## InTe (Fm-3m), Si substituting for In, 1 in 16
DFT (r2SCAN) results
substitution energy: 1.58 eV

## In2 La1 Mg1 Pd4 (#166), point defect Cd_Mg, 1/4 substitution
PET-MAD-S 1.6 (machine-learned potential) results
substitution energy: 0.72 eV

## As2 Ga1 In5 P4 (#115), point defect Sb_P (next to 4 In), 1/8 substitution
MACE-MPA-0 (machine-learned potential) results
substitution energy: 0.51 eV

## Y3Pt2Au3 (P31m), Lu substituting for Y, 1 in 9
DFT (r2SCAN) results
substitution energy: 0.04 eV

## CdIn2Se4 (I41/amd), Pb substituting for In, 1 in 8
hybrid DFT (HSE06) results
remark: doubtful: it includes the strain energy of another functional's geometry
substitution energy: 1.36 eV

## TiCr2 (Fd-3m), Zr substituting for Cr, 1 in 16
DFT-PBEsol results
substitution energy: 1.80 eV

## Fe1 In2 Ti6 (#189), point defect W_Ti (13-fold site), 1/18 substitution
WC results
remark: doubtful: it includes the strain energy of another functional's geometry
substitution energy: 1.05 eV

## Mg1 Pb3 S4 (#12), point defect Ga_Mg, 1/6 substitution
hybrid DFT (HSE06) results
remark: doubtful: it includes the strain energy of another functional's geometry
substitution energy: 2.77 eV